Calculated properties

Formula; System; Theory; Remark; Result
regular Ge-Ge bond near the Ge(001)/GeO₂ interface (nitrided GeO₂); 1.1 Å into the Ge from interface 2, at a site bonded to 3 Ge + 1 N; DFT-HSE06; one site in one model; "total spin moment in charge state +2 0.00 μB; shortest distance across the site, Ge-Ge (charge state +2) 4.50 Å"
an extra H atom in amorphous Ta4N; mean over cells, most stable site half filled in equilibrium with ideal H2 gas; RPBE on rescaled r2SCAN geometries; "not checked against measurements; a learned potential made the glass"; "log10 of the gas pressure in bar at 25 °C -4.6; log10 of the gas pressure in bar at 100 °C -2.3; log10 of the gas pressure in bar at 400 °C 1.8"
amorphous In-Ga-Zn oxide (In:Ga:Zn = 1:2:1); "O atom (bonded to 2 In and 1 Zn; 1.73 Å from the defect) at interstitial H (charge +1; as a hydroxyl; nearest metals Zn at 2.2 Å, Zn at 2.6 Å, Ga at 2.7 Å, Ga at 2.8 Å and In at 2.9 Å)"; DFT-r2SCAN; "such values missed their lab check; a learned potential made the glass"; "¹⁷O C_Q 4.85 MHz; electric field gradient asymmetry parameter 0.63"
amorphous Ga-Zn oxide (Ga:Zn = 5:1); "O atom (bonded to 2 Ga and 1 Zn; 2.80 Å from the defect) at an O vacancy (charge 0; the missing O was bonded to 2 Ga and 1 Zn; nearest metals Ga at 1.6 Å, Ga at 1.6 Å, Zn at 2.3 Å, Ga at 2.9 Å and Ga at 3.2 Å)"; HSE06 on r2SCAN geometries; "such values missed their lab check; a learned potential made the glass"; ¹⁷O C_Q 4.99 MHz